According to PBEsol, rhombohedral GeMgN2 in R-3m, rhombohedral has a second-order elastic constant C13 of 54.10 GPa, a second-order elastic constant C33 of 432.9 GPa, a second-order elastic constant C44 of 131.0 GPa, a polycrystalline Poisson's ratio ν (Hill average) of 0.193, a polycrystalline longitudinal sound velocity of 8.561 km s⁻¹ and a shear sound speed (polycrystalline) of 5.279 km s⁻¹.
At the PBEsol level, trigonal ZrMoN (zirconium molybdenum nitride) in P3m1, trigonal shows a second-order elastic constant C13 of 142.4 GPa, a second-order elastic constant C33 of 407.9 GPa, a second-order elastic constant C44 of 86.10 GPa, a ħω_p (directional average) of 4.473 eV, an intraband plasma frequency ω_p (E ∥ ab) of 4.367 eV and a Drude plasma energy ħω_p along the c axis of 4.678 eV.
At the PBE level, HfNbC2 in P4/mmm shows a second-order elastic constant C13 of 115.7 GPa, a second-order elastic constant C33 of 585.5 GPa, a second-order elastic constant C44 of 175.2 GPa, a polycrystalline Poisson's ratio ν (Hill average) of 0.208, a polycrystalline longitudinal sound velocity of 7.184 km s⁻¹ and a shear sound speed (polycrystalline) of 4.363 km s⁻¹.
At the PBEsol level, hexagonal KSnP (potassium tin phosphide) in P63mc, hexagonal shows a second-order elastic constant C13 of 15.86 GPa, a second-order elastic constant C33 of 47.46 GPa, a second-order elastic constant C44 of 17.04 GPa, a polycrystalline Poisson's ratio ν (Hill average) of 0.237, a polycrystalline longitudinal sound velocity of 4.004 km s⁻¹ and a shear sound speed (polycrystalline) of 2.352 km s⁻¹.
According to PBEsol, niccolite (AsNi) has a second-order elastic constant C13 of 113.2 GPa, a second-order elastic constant C33 of 242.3 GPa, a second-order elastic constant C44 of 65.07 GPa, a polycrystalline Poisson's ratio ν (Hill average) of 0.345, a polycrystalline longitudinal sound velocity of 5.318 km s⁻¹ and a shear sound speed (polycrystalline) of 2.589 km s⁻¹.
According to PW91, hexagonal ScSe (scandium selenide) in P63/mmc, hexagonal has a second-order elastic constant C13 of 67.46 GPa, a second-order elastic constant C33 of 145.5 GPa, a second-order elastic constant C44 of 70.89 GPa, a polycrystalline Poisson's ratio ν (Hill average) of 0.252, a polycrystalline longitudinal sound velocity of 5.456 km s⁻¹ and a shear sound speed (polycrystalline) of 3.144 km s⁻¹.
According to r2SCAN, NiAs-type ILa has a second-order elastic constant C13 of 29.07 GPa, a second-order elastic constant C33 of 76.22 GPa, a second-order elastic constant C44 of 43.96 GPa, a polycrystalline Poisson's ratio ν (Hill average) of 0.212, a polycrystalline longitudinal sound velocity of 3.619 km s⁻¹ and a shear sound speed (polycrystalline) of 2.187 km s⁻¹.
At the PBEsol level, ScGaAlN3 in I4mm shows a second-order elastic constant C13 of 159.7 GPa, a second-order elastic constant C33 of 374.5 GPa, a second-order elastic constant C44 of 194.9 GPa, a polycrystalline Poisson's ratio ν (Hill average) of 0.217, a polycrystalline longitudinal sound velocity of 9.095 km s⁻¹ and a shear sound speed (polycrystalline) of 5.470 km s⁻¹.
According to PBEsol, tetragonal TiRhCoAl intermetallic in P4mm, tetragonal has a second-order elastic constant C13 of 152.5 GPa, a second-order elastic constant C33 of 317.8 GPa, a second-order elastic constant C44 of 89.29 GPa, a ħω_p (directional average) of 3.289 eV, an intraband plasma frequency ω_p (E ∥ ab) of 3.724 eV and a Drude plasma energy ħω_p along the c axis of 2.169 eV.
According to PBEsol, ScC2 in P6/mmm has a second-order elastic constant C13 of 162.0 GPa, a second-order elastic constant C33 of 337.6 GPa, a second-order elastic constant C44 of 157.7 GPa, a polycrystalline Poisson's ratio ν (Hill average) of 0.233, a polycrystalline longitudinal sound velocity of 10.21 km s⁻¹ and a shear sound speed (polycrystalline) of 6.020 km s⁻¹.
According to PBE, tetragonal Al2AsGaSb2 in I-4m2, tetragonal has a second-order elastic constant C13 of 38.40 GPa, a second-order elastic constant C33 of 81.63 GPa, a second-order elastic constant C44 of 40.08 GPa, a polycrystalline Poisson's ratio ν (Hill average) of 0.250, a calculated Vickers hardness (empirical relation) of 4.846 GPa and a polycrystalline longitudinal sound velocity of 4.672 km s⁻¹.
At the r2SCAN level, trigonal AgCuSn2 intermetallic in P-3m1, trigonal shows a second-order elastic constant C13 of 50.19 GPa, a second-order elastic constant C33 of 120.9 GPa, a second-order elastic constant C44 of 36.17 GPa, a ħω_p (directional average) of 7.551 eV, an intraband plasma frequency ω_p (E ∥ ab) of 8.130 eV and a Drude plasma energy ħω_p along the c axis of 6.235 eV.